Simulation summary

TASK run on O vacancy with added N near the amorphous SiO2/amorphous InGaZnO4 interface (model 2), 0.5 Å into the a-InGaZnO4 from interface 1 (remark: one site in one model; the glass itself may hold the carrier; includes a wider rearrangement of the stack; an unsure charge correction; the same calculation in HSE06 missed its lab check) finished: (+4/0) charge transition level above the a-InGaZnO4 VBM = 0.63 eV